Crystal & System & Functional & Remark & Electron affinity [eV] \\
\hline
WS$_{2}$ & two-dimensional crystal & PBE & - & 3.91 \\
Sn2Ge2P2IBr & sheet & HSE06 & doubtful & 4.08 \\
ZrHf$_{2}$S$_{6}$ & two-dimensional crystal & HSE06@PBE & - & 4.79 \\
AsSbSeTe$_{2}$ & two-dimensional crystal & r2SCAN & doubtful & 4.92 \\
CdCl$_{2}$ & two-dimensional crystal, -0.8% biaxial strain in its plane & HSE06 & - & 3.54 \\
Sn$_{3}$BaO$_{4}$ & two-dimensional crystal & SCAN & doubtful & 0.94 \\
HfS2 & sheet & PBEsol & - & 5.18 \\
Sc$_{6}$SSe$_{4}$Te$_{4}$ & two-dimensional crystal & r2SCAN & - & 4.96 \\
HfZrS4 & sheet, +1% biaxial strain in its plane & LDA & - & 5.46 \\
InScSb$_{2}$Te$_{6}$ & two-dimensional crystal & PBEsol & doubtful & 4.78 \\
ZrTe$_{2}$I$_{2}$ & two-dimensional crystal & r²SCAN+SOC & - & 4.29 \\
Bi$_{2}$SeTe$_{2}$ & two-dimensional crystal & PBE & - & 4.61 \\
GaSe & two-dimensional crystal, +2.25% biaxial strain in its plane & SCAN & - & 4.11 \\
AsSc$_{3}$SeTe$_{5}$ & two-dimensional crystal & LDA & doubtful & 5.12 \\
Bi$_{5}$SbTe$_{9}$ & two-dimensional crystal & PBE & - & 4.48 \\
In2Ga4Se3S3 & sheet & PBEsol & doubtful & 4.06 \\
CrPCl & sheet, +3% uniaxial strain in its plane, at right angles to a shortest lattice vector & PBE & doubtful & 5.52 \\
ZrNBr & two-dimensional crystal, -2% biaxial strain in its plane & LDA & - & 4.86 \\
Pb$_{2}$SSe & two-dimensional crystal & PBEsol & doubtful & 3.16 \\
SnBiSbS$_{4}$ & two-dimensional crystal & WC & doubtful & 5.26 \\
W2S3Se & sheet & r2SCAN & - & 3.88 \\
SnGeO2 & sheet & HSE06 & - & 2.20 \\
Ga4Te2SeS & sheet, +2.4% biaxial strain in its plane & HSE06@PBE & doubtful & 3.81 \\
In3Se2S & sheet, +1% biaxial strain in its plane & PBEsol & doubtful & 4.60 \\